Simulation summary

1. Ba2CuPtF2 (R3m): DFT (r2SCAN) volume 22 Å³/atom
2. HfTiSi (I4/mmm): DFT (r2SCAN) density 8.19 g/cm³, energy above competing phases 23 meV/atom, cohesive energy 6.01 eV/atom, states at Fermi level 0.50 per eV per atom
3. CaTl3 (Pm-3m): PBEsol with the coupling to phonons Sommerfeld coefficient γ 8.55 mJ/(mol K²)
4. La3VSb5 (P63/mcm): r2SCAN+rVV10 density 7.21 g/cm³, energy above competing phases 28 meV/atom, cohesive energy 4.57 eV/atom, states at Fermi level 0.56 per eV per atom
5. Li2Mg2O(O2)2 (P-3m1), gap: G0W0: the Bethe-Salpeter equation (on r2SCAN's bands) binding energy of the lowest singlet exciton by the Bethe-Salpeter equation 1.932 eV, separation of the lowest singlet from the first that isn't dark 0.000 meV, height of the lowest singlet exciton above the lowest triplet 1098.3 meV
6. FeZrS (F-43m): DFT (r2SCAN) volume 15 Å³/atom
7. SiAsH (P3m1): DFT-PBEsol volume 19 Å³/atom
8. Ba2IrNbO6 (Fm-3m): hybrid DFT (HSE06) theoretical least direct gap 2.99 eV
9. InTeCl (Pmmn): DFT-PBE volume 34 Å³/atom
10. rock salt InAs: DFT (r2SCAN) net moment 0.0 μB/atom
11. Nb4CoGe3 (I4/mcm): DFT (r2SCAN) (remark: the magnetic order is undecided) largest atomic moment 1.74 μB, magnetisation 0.00 T, size of the spin polarisation at Fermi level 0.0 %, lead of parallel spins over the best other order -2 meV per magnetic atom
12. stannite Cu2HgGeS4 (I-42m): DFT (r2SCAN) electronic permittivity 10.31
13. MgIrZn2 (Fm-3m): DFT (r2SCAN) energy of formation -0.3 eV/atom
14. IrSbS (Pmn21): DFT (r2SCAN) energy of formation -0.6 eV/atom
15. La2GeI2 (P-3m1): Boltzmann equation in r2SCAN+D4 mean lattice thermal conductivity at 300 K by the Boltzmann equation in r2SCAN 3.37 W/(m K)
16. ordered K0.5Li0.5BiO2 (C2): hybrid DFT (HSE06) theoretical least direct gap 2.70 eV